Relaxed structures from a DFT study of SiH3(NMe2) adsorbed on bare RuO2(110)

They can include metastable forms and reference structures, such as a clean host or a free molecule. Learned potentials proposed many of the starting structures, and made any amorphous part.

A slab (C2H9NO72Ru36Si, net moment 5 μB), relaxed in rev-vdW-DF2 with the first 36 atoms held:
121
Lattice="11.316 0 0 -4.1882 10.5124 0 0 0 30.168" pbc="T T F"
O 0 0 5.028
O 8.732 1.752 5.028
O 6.148 3.503 5.028
O 3.564 5.256 5.028
O 0.981 7.008 5.028
O -1.603 8.76 5.028
O 2.38 0.729 6.264
Ru 4.365 0.876 6.264
Ru 10.023 0.876 6.264
O 6.351 1.023 6.264
O -0.203 2.481 6.264
Ru 1.782 2.628 6.264
Ru 7.439 2.628 6.264
O 3.768 2.775 6.264
O 8.528 4.234 6.264
Ru -0.802 4.38 6.264
Ru 4.856 4.38 6.264
O 1.184 4.526 6.264
O 5.944 5.985 6.264
Ru 2.273 6.132 6.264
Ru 7.93 6.132 6.264
O -1.4 6.279 6.264
O 3.361 7.737 6.264
Ru -0.312 7.884 6.264
Ru 5.346 7.884 6.264
O 7.331 8.031 6.264
O 0.777 9.489 6.264
Ru -2.895 9.636 6.264
Ru 2.762 9.636 6.264
O 4.747 9.783 6.264
O 0 0 7.499
O 8.732 1.752 7.499
O 6.148 3.503 7.499
O 3.564 5.256 7.499
O 0.981 7.008 7.499
O -1.603 8.76 7.499
O 4.367 0.875 8.166
O 1.791 2.628 8.166
O -0.793 4.383 8.158
O 7.938 6.135 8.155
O 5.339 7.89 8.159
O 2.756 9.641 8.167
Ru -0.001 0.007 9.442
Ru 5.648 0.012 9.399
O 1.986 0.139 9.431
O 6.749 1.618 9.427
Ru 3.097 1.733 9.399
Ru 8.73 1.759 9.449
O -0.603 1.899 9.42
O 4.175 3.361 9.435
Ru 0.5 3.504 9.375
O 8.131 3.65 9.42
O 1.585 5.121 9.438
Ru -2.086 5.258 9.375
Ru 3.566 5.258 9.45
O 5.547 5.402 9.425
O -0.996 6.872 9.438
Ru 6.641 7.015 9.361
O 2.957 7.153 9.438
O 7.734 8.626 9.427
Ru 4.033 8.773 9.383
O 0.38 8.908 9.426
O 5.143 10.381 9.429
Ru 6.152 3.51 9.45
Ru 0.981 7.016 9.459
Ru -1.598 8.764 9.452
O 4.369 0.85 10.638
O 1.792 2.622 10.607
O -0.796 4.385 10.604
O 7.94 6.135 10.593
O 5.352 7.891 10.572
O 2.749 9.659 10.639
O -0.001 0.062 11.375
O 8.725 1.777 11.379
O 6.158 3.505 11.384
O 3.582 5.244 11.393
O 0.975 7.038 11.413
O -1.6 8.769 11.401
Ru 5.377 7.901 12.441
Ru 1.801 2.653 12.485
Ru -0.785 4.376 12.488
Ru 7.932 6.136 12.476
O 3.413 7.757 12.538
O -0.164 2.518 12.648
O 3.764 2.778 12.648
O 8.554 4.268 12.632
O 1.187 4.554 12.647
O 5.976 6.024 12.624
Ru 2.337 6.141 12.638
O -1.424 6.234 12.57
Ru -0.395 7.808 12.608
O 7.343 8.03 12.568
Ru -2.945 9.689 12.63
Ru 2.854 9.666 12.576
O 4.79 9.784 12.564
O 2.4 0.76 12.688
Ru 4.37 0.94 12.728
Ru 10.032 0.913 12.675
O 6.341 1.014 12.703
Ru 7.44 2.635 12.686
Ru 4.877 4.385 12.694
O 0.78 9.467 13.085
O 11.277 0.002 13.789
O 8.765 1.795 13.79
O 6.164 3.527 13.804
O 3.619 5.305 13.785
O -1.777 8.65 13.941
O 1.119 7.117 14.072
H 4.318 1.013 14.358
Si 1.208 8.678 14.531
H -1.475 9.158 14.715
N 2.827 9.368 14.796
H 3.82 7.469 14.893
H 4.876 8.927 15.101
H 6.202 0.786 15.229
C 3.89 8.478 15.32
H 7.949 0.62 15.508
C 6.981 0.11 15.602
H 0.326 9.001 15.681
H 3.801 8.394 16.416
H 2.595 10.38 16.66

A slab (C2H9NO72Ru36Si, net moment 6.9 μB), relaxed in vdW-DF2 with the first 36 atoms held:
121
Lattice="11.6063 0 0 -4.2956 10.7821 0 0 0 30.942" pbc="T T F"
O 0 0 5.157
O 8.956 1.797 5.157
O 6.306 3.593 5.157
O 3.655 5.391 5.157
O 1.006 7.188 5.157
O -1.644 8.985 5.157
O 2.441 0.748 6.425
Ru 4.477 0.898 6.425
Ru 10.28 0.898 6.425
O 6.514 1.049 6.425
O -0.208 2.545 6.425
Ru 1.828 2.695 6.425
Ru 7.63 2.695 6.425
O 3.865 2.846 6.425
O 8.747 4.342 6.425
Ru -0.822 4.493 6.425
Ru 4.981 4.493 6.425
O 1.214 4.642 6.425
O 6.097 6.139 6.425
Ru 2.331 6.29 6.425
Ru 8.134 6.29 6.425
O -1.436 6.44 6.425
O 3.447 7.936 6.425
Ru -0.32 8.086 6.425
Ru 5.483 8.086 6.425
O 7.519 8.237 6.425
O 0.797 9.732 6.425
Ru -2.969 9.883 6.425
Ru 2.833 9.883 6.425
O 4.869 10.034 6.425
O 0 0 7.691
O 8.956 1.797 7.691
O 6.306 3.593 7.691
O 3.655 5.391 7.691
O 1.006 7.188 7.691
O -1.644 8.985 7.691
O 4.479 0.897 8.378
O 1.836 2.696 8.376
O -0.813 4.496 8.368
O 8.141 6.292 8.364
O 5.477 8.092 8.367
O 2.827 9.887 8.378
Ru 3.18 1.774 9.649
Ru 0.514 3.592 9.619
Ru -2.14 5.392 9.621
Ru 6.811 7.194 9.604
Ru 4.135 8.998 9.626
Ru -0.001 0.007 9.686
Ru 5.79 0.013 9.652
O 2.04 0.144 9.674
O 6.919 1.655 9.669
Ru 8.954 1.803 9.691
O -0.617 1.95 9.661
O 4.281 3.442 9.678
Ru 6.309 3.598 9.693
O 8.343 3.745 9.661
O 1.624 5.248 9.683
Ru 3.657 5.391 9.693
O 5.692 5.541 9.666
O -1.023 7.044 9.681
Ru 1.006 7.194 9.704
O 3.033 7.339 9.681
O 7.929 8.845 9.671
Ru -1.639 8.988 9.692
O 0.391 9.138 9.672
O 5.272 10.644 9.671
O 5.487 8.091 10.848
O 4.48 0.867 10.917
O 1.84 2.686 10.893
O -0.815 4.496 10.887
O 8.142 6.291 10.876
O 2.817 9.906 10.928
O 0.001 0.062 11.666
O 8.951 1.821 11.668
O 6.318 3.594 11.673
O 3.672 5.375 11.682
O 1 7.22 11.712
O -1.639 8.994 11.692
Ru 1.847 2.717 12.811
Ru -0.802 4.487 12.813
Ru 8.136 6.292 12.802
Ru 5.518 8.097 12.756
O -1.455 6.398 12.906
O 3.508 7.947 12.882
Ru -0.411 8.005 12.927
O 7.527 8.239 12.895
Ru 2.93 9.91 12.903
O 4.909 10.03 12.906
O 2.457 0.774 13.045
Ru 10.283 0.94 13.013
O 6.502 1.038 13.044
O -0.171 2.587 12.987
Ru 7.633 2.704 13.024
O 3.862 2.842 12.99
O 8.776 4.377 12.976
Ru 5.007 4.496 13.035
O 1.222 4.669 12.984
O 6.134 6.177 12.962
Ru 2.405 6.292 12.975
Ru -3.027 9.936 12.966
Ru 4.481 0.961 13.091
O 0.8 9.689 13.495
O 11.557 0.007 14.134
O 3.718 5.421 14.143
O 8.977 1.831 14.156
O 6.326 3.618 14.17
O -1.843 8.85 14.31
O 1.147 7.325 14.463
H 4.442 1.06 14.726
Si 1.238 8.884 14.944
H -1.554 9.337 15.098
N 2.864 9.579 15.221
H 3.873 7.682 15.337
H 4.911 9.122 15.575
H 6.382 0.755 15.653
C 3.931 8.676 15.774
H 8.114 0.562 15.931
C 7.144 0.077 16.028
H 0.35 9.201 16.076
H 3.814 8.587 16.858
H 2.648 10.629 17.079
